Calculated properties

[r²SCAN] AuCu2Zn, slab cut parallel to the (110) plane, about 9 Å thick ({101} on the underlying tetragonal axes), with Ag for the outermost Au: workfunction = 4.7 eV
[HSE06] Zr2PdNi2, slab cut parallel to the (100) plane, about 10 Å thick (on the ordered crystal's own axes): workfunction = 3.7 eV